DFT-r2SCAN gives an O atom (neighbours In at 2.08 Å (which has 4 O), In at 2.09 Å (5 O), In at 2.13 Å (3 O); 2.43 Å from the defect) at an O vacancy (charge 0; the missing O was bonded to 2 In and 1 Ga; nearest metals In at 1.5 Å, Ga at 1.7 Å, Zn at 2.5 Å, In at 2.7 Å and Ga at 3.0 Å) in underdense amorphous InGaZnO4 of density 4.75 g/cm³ (remark: such values missed their lab check; a learned potential made the glass; includes a lasting rearrangement of the glass) a ¹⁷O quadrupolar coupling constant C_Q of 5.61 MHz and a η (EFG) of 0.37.
LAK on r2SCAN geometries predicts that an O atom (bonded to 3 In; 3.41 Å from the defect) at an O vacancy (charge 0; the missing O was bonded to 2 In and 2 Zn; nearest metals Zn at 1.8 Å, In at 1.9 Å, Zn at 2.1 Å, In at 2.4 Å and Ga at 3.4 Å) in a-InGaZnO (In:Ga:Zn = 4:2:3) (remark: such values missed their lab check; a learned potential made the glass) has a ¹⁷O quadrupolar coupling constant C_Q of 4.78 MHz.
HSE06 on r2SCAN geometries predicts that an O atom (bonded to 3 In at 2.09 to 2.22 Å) in amorphous In-Ga oxide (In:Ga = 2:1) (defect-free, quenched sample 8) (remark: such values missed their lab check; a learned potential made the glass) has a ¹⁷O quadrupolar coupling constant C_Q of 6.23 MHz.
HSE06 on r2SCAN geometries predicts that an O atom (bonded to 3 In; 3.24 Å from the defect) at an O vacancy (charge +2; the missing O was bonded to 1 In and 2 Ga; nearest metals Ga at 2.4 Å, In at 2.5 Å, Ga at 2.5 Å, In at 3.1 Å and Ga at 3.6 Å) in amorphous In-Ga mixed oxide with a molar In-to-Ga ratio of 1:2 (remark: such values missed their lab check; a learned potential made the glass; includes a lasting rearrangement of the glass) has a ¹⁷O quadrupolar coupling constant C_Q of 3.50 MHz.
HSE06 on r2SCAN geometries predicts that an O atom (bonded to 1 In, 1 Ga and 1 Zn; to 2 In, 1 Ga and 1 Zn without the defect; 3.42 Å from the defect) at an O vacancy with one H 2.1 Å away (charge -1; as H on metal; the missing O was bonded to 3 In; the metals nearest to the vacant site are In at 1.8 Å, In at 2.1 Å, In at 2.5 Å, In at 3.7 Å and In at 3.7 Å) in amorphous In-Ga-Zn oxide (In:Ga:Zn = 3:1:2) (remark: such values missed their lab check; a learned potential made the glass; the structure isn't a minimum in HSE06; it may ionize in a larger cell; metals trap two of the electrons, and in HSE06 such forms are almost never as stable as charge +1; the sign means little, as η is near 1) has a ¹⁷O quadrupolar coupling constant C_Q of -4.46 MHz.
LAK on r2SCAN geometries predicts that an O atom (bonded to 2 In and 1 Ga; to 2 In and 2 Ga without the defect; 1.77 Å from the defect) at an O vacancy (charge +2; the missing O was bonded to 1 In and 2 Ga; nearest metals In at 1.9 Å, Ga at 2.2 Å, Ga at 2.7 Å, Ga at 3.4 Å and Ga at 3.5 Å) in a-InGaZnO (In:Ga:Zn = 3:2:1) (remark: such values missed their lab check; a learned potential made the glass; includes a lasting rearrangement of the glass) has a ¹⁷O quadrupolar coupling constant C_Q of 3.91 MHz.
HSE06 on r2SCAN geometries predicts that an O atom (bonded to 1 In and 2 Ga at 1.82 to 2.14 Å) (the lower in coupling of 2 such) in amorphous In-Ga oxide (In:Ga = 1:5) (defect-free, quenched sample 4) (remark: such values missed their lab check; a learned potential made the glass) has a ¹⁷O quadrupolar coupling constant C_Q of 4.67 MHz.
DFT-r2SCAN gives an O atom (bonded to 1 Ga and 2 Zn at 1.82 to 1.96 Å) (the higher in coupling of 2 such) in amorphous Ga-Zn oxide (Ga:Zn = 1:5) (defect-free, quenched sample 7) (remark: such values missed their lab check; a learned potential made the glass) a ¹⁷O quadrupolar coupling constant C_Q of 5.26 MHz and a η (EFG) of 0.40.
DFT-r2SCAN gives an O atom (bonded to 3 In and 2 Zn; 3.32 Å from the defect) at an O vacancy (charge 0; the missing O was bonded to 3 In; nearest metals In at 2.0 Å, In at 2.3 Å, In at 2.6 Å, Zn at 3.2 Å and Zn at 3.3 Å) in amorphous In-Zn mixed oxide with a molar In-to-Zn ratio of 1:1 (remark: such values missed their lab check; a learned potential made the glass; it may ionize in a larger cell; the sign means little, as η is near 1) a ¹⁷O quadrupolar coupling constant C_Q of 0.81 MHz and a η (EFG) of 0.94.
HSE06 on r2SCAN geometries gives an O atom (bonded to 2 Ga and 1 Zn at 1.79 to 1.90 Å) in amorphous Ga-Zn mixed oxide with a molar Ga-to-Zn ratio of 2:1 (defect-free, melt-quenched sample 4) (remark: such values missed their lab check; a learned potential made the glass) a ¹⁷O quadrupolar coupling constant C_Q of 5.72 MHz.
HSE06 on r2SCAN geometries predicts that an O atom (bonded to 2 In and 2 Ga at 1.93 to 2.20 Å) in amorphous In-Ga mixed oxide with a molar In-to-Ga ratio of 1:1 (defect-free, melt-quenched sample 6) (remark: such values missed their lab check; a learned potential made the glass) has a ¹⁷O quadrupolar coupling constant C_Q of -2.35 MHz.
DFT-r2SCAN gives an O atom (bonded to 3 Ga at 1.86 to 1.92 Å) (the lower in coupling of 2 such) in amorphous-phase Ga2O3 (defect-free, melt-quenched sample 7) (remark: such values missed their lab check; a learned potential made the glass) a ¹⁷O quadrupolar coupling constant C_Q of 6.46 MHz and a η (EFG) of 0.24.
HSE06 on r2SCAN geometries gives an O atom (bonded to 2 In and 2 Zn at 1.90 to 2.23 Å) in a-InGaZnO (In:Ga:Zn = 2:3:1) (defect-free, melt-quenched sample 3) (remark: such values missed their lab check; a learned potential made the glass) a ¹⁷O quadrupolar coupling constant C_Q of 1.31 MHz.
HSE06 on r2SCAN geometries predicts that an O atom (bonded to 2 Ga and 1 Zn at 1.81 to 2.03 Å) in amorphous In-Ga-Zn oxide (In:Ga:Zn = 1:4:1) (defect-free, quenched sample 3) (remark: such values missed their lab check; a learned potential made the glass) has a ¹⁷O quadrupolar coupling constant C_Q of 5.49 MHz.
LAK on r2SCAN geometries gives an O atom (bonded to 1 Ga and 2 Zn; 2.86 Å from the defect) at an O vacancy holding one H (charge +1; as H on metal; the missing O was bonded to 2 Ga and 1 Zn; nearest metals Ga at 1.8 Å, Zn at 2.1 Å, Ga at 2.8 Å, Zn at 2.9 Å and Ga at 3.2 Å) in amorphous Ga-Zn mixed oxide with a molar Ga-to-Zn ratio of 1:1 (remark: such values missed their lab check; a learned potential made the glass) a ¹⁷O quadrupolar coupling constant C_Q of 4.30 MHz.
LAK on r2SCAN geometries gives an O atom (bonded to 4 In; 3.10 Å from the defect) at interstitial H (charge -1; as H on metal; nearest metals In at 1.8 Å, In at 2.1 Å, In at 2.4 Å, Zn at 3.0 Å and Zn at 3.1 Å) in amorphous In-Zn mixed oxide with a molar In-to-Zn ratio of 2:1 (remark: such values missed their lab check; a learned potential made the glass; usually not the lowest form at this charge) a ¹⁷O quadrupolar coupling constant C_Q of 2.23 MHz.
DFT-r2SCAN predicts that an O atom (bonded to 2 In and 2 Zn; 2.77 Å from the defect) at interstitial H (charge -1; as a hydroxyl; nearest metals Zn at 2.5 Å, Zn at 2.5 Å, In at 2.7 Å, In at 2.9 Å and Zn at 3.0 Å) in amorphous In-Zn mixed oxide with a molar In-to-Zn ratio of 1:2 (remark: such values missed their lab check; a learned potential made the glass; it may ionize in a larger cell; metals trap two of the electrons, and in HSE06 such forms are almost never as stable as charge +1; includes a lasting rearrangement of the glass) has a ¹⁷O quadrupolar coupling constant C_Q of -1.93 MHz and a η (EFG) of 0.38.
DFT-r2SCAN gives an O atom (bonded to 3 In and 1 Zn; 2.96 Å from the defect) at an O vacancy holding one H (charge +1; as H on metal; the missing O was bonded to 1 In and 2 Zn; nearest metals Zn at 1.8 Å, Zn at 1.9 Å, In at 2.0 Å, In at 3.2 Å and In at 3.7 Å) in amorphous In-Zn mixed oxide with a molar In-to-Zn ratio of 5:1 (remark: such values missed their lab check; a learned potential made the glass) a ¹⁷O quadrupolar coupling constant C_Q of 1.87 MHz and a η (EFG) of 0.17.
LAK on r2SCAN geometries predicts that an O atom (bonded to 2 In, 1 Ga and 1 Zn; 3.06 Å from the defect) at an O vacancy (charge 0; the missing O was bonded to 2 In and 1 Zn; nearest metals In at 2.0 Å, Zn at 2.3 Å, In at 2.6 Å, Zn at 2.6 Å and In at 3.0 Å) in a-InGaZnO (In:Ga:Zn = 2:1:3) (remark: such values missed their lab check; a learned potential made the glass; it may ionize in a larger cell) has a ¹⁷O quadrupolar coupling constant C_Q of 2.13 MHz.
LAK on r2SCAN geometries gives an O atom (bonded to 1 Ga and 3 Zn; 3.88 Å from the defect) at an O vacancy holding one H (charge +1; as H on metal; the missing O was bonded to 4 Zn; nearest metals Zn at 1.8 Å, Zn at 2.1 Å, Zn at 2.7 Å, Zn at 2.8 Å and Ga at 3.5 Å) in a-InGaZnO (In:Ga:Zn = 1:3:6) (remark: such values missed their lab check; a learned potential made the glass) a ¹⁷O quadrupolar coupling constant C_Q of 2.81 MHz.
DFT-r2SCAN predicts that an O atom (bonded to 1 In, 1 Ga and 2 Zn; to 1 In, 1 Ga and 1 Zn without the defect; 3.07 Å from the defect) at interstitial H (charge -1; as a hydroxyl; nearest metals Zn at 2.4 Å, In at 2.6 Å, In at 2.7 Å, In at 3.0 Å and In at 3.3 Å) in a-InGaZnO (In:Ga:Zn = 4:1:1) (remark: such values missed their lab check; a learned potential made the glass; metals trap two of the electrons, and in HSE06 such forms are almost never as stable as charge +1; includes a lasting rearrangement of the glass) has a ¹⁷O quadrupolar coupling constant C_Q of -2.92 MHz and a η (EFG) of 0.34.
DFT-r2SCAN gives an O atom (bonded to 3 In; 3.31 Å from the defect) at interstitial H (charge -1; as a hydroxyl; nearest metals In at 2.5 Å, In at 2.6 Å, In at 2.7 Å, In at 2.9 Å and In at 3.0 Å) in amorphous In2O3 (remark: such values missed their lab check; a learned potential made the glass; it may ionize in a larger cell; metals trap two of the electrons, and in HSE06 such forms are almost never as stable as charge +1) a ¹⁷O quadrupolar coupling constant C_Q of 3.85 MHz and a η (EFG) of 0.63.
HSE06 on r2SCAN geometries predicts that an O atom (bonded to 1 In and 3 Zn at 1.96 to 2.19 Å) in a-InGaZnO (In:Ga:Zn = 1:1:4) (defect-free, melt-quenched sample 5) (remark: such values missed their lab check; a learned potential made the glass) has a ¹⁷O quadrupolar coupling constant C_Q of -2.08 MHz.
DFT-r2SCAN predicts that an O atom (bonded to 2 Ga and 1 Zn; 2.80 Å from the defect) at an O vacancy (charge +2; the missing O was bonded to 2 Ga and 1 Zn; nearest metals Ga at 1.6 Å, Ga at 2.4 Å, Zn at 2.8 Å, Ga at 3.4 Å and Ga at 3.6 Å) in amorphous Ga-Zn mixed oxide with a molar Ga-to-Zn ratio of 5:1 (remark: such values missed their lab check; a learned potential made the glass) has a ¹⁷O quadrupolar coupling constant C_Q of 5.93 MHz and a η (EFG) of 0.16.
DFT-r2SCAN gives an O atom (bonded to 4 In; 3.96 Å from the defect) at interstitial H (charge +1; as a hydroxyl; nearest metals Ga at 2.5 Å, In at 2.6 Å, In at 2.9 Å, In at 3.0 Å and In at 3.1 Å) in amorphous In-Ga mixed oxide with a molar In-to-Ga ratio of 3:1 (remark: such values missed their lab check; a learned potential made the glass) a ¹⁷O quadrupolar coupling constant C_Q of 2.47 MHz and a η (EFG) of 0.83.
LAK on r2SCAN geometries gives an O atom (bonded to 4 Zn; 2.67 Å from the defect) at an O vacancy (charge +2; the missing O was bonded to 1 Ga and 3 Zn; nearest metals Zn at 2.1 Å, Zn at 2.3 Å, Zn at 2.5 Å, Ga at 3.1 Å and Zn at 3.3 Å) in amorphous Ga-Zn oxide (Ga:Zn = 1:2) (remark: such values missed their lab check; a learned potential made the glass; includes a lasting rearrangement of the glass) a ¹⁷O quadrupolar coupling constant C_Q of 3.49 MHz.
HSE06 on r2SCAN geometries predicts that an O atom (bonded to 1 In, 1 Ga and 2 Zn at 1.87 to 2.22 Å) in a-InGaZnO (In:Ga:Zn = 2:1:2) (defect-free, melt-quenched sample 7) (remark: such values missed their lab check; a learned potential made the glass) has a ¹⁷O quadrupolar coupling constant C_Q of -4.22 MHz.
LAK on r2SCAN geometries predicts that an O atom (bonded to 3 In and 1 Ga; 3.33 Å from the defect) at an O vacancy with one H 4.0 Å away (charge -1; as H on metal; the missing O was bonded to 2 In and 2 Zn; the metals nearest to the vacant site are Ga at 1.6 Å, In at 1.6 Å, Zn at 2.1 Å, Ga at 3.2 Å and Zn at 3.4 Å) in a-InGaZnO (In:Ga:Zn = 3:1:1) (remark: such values missed their lab check; a learned potential made the glass; it may ionize in a larger cell; metals trap two of the electrons, and in HSE06 such forms are almost never as stable as charge +1) has a ¹⁷O quadrupolar coupling constant C_Q of -2.68 MHz.